At the LAK on r2SCAN geometries level, an O atom (bonded to 3 In and 1 Zn at 2.01 to 2.18 Å) in amorphous phase of InGaZnO4 (3 K/ps quench) (no defects, quench #1) (remark: such values missed their lab check; a learned potential made the glass) shows a C_Q (e²qQ/h) of ¹⁷O of -2.20 MHz.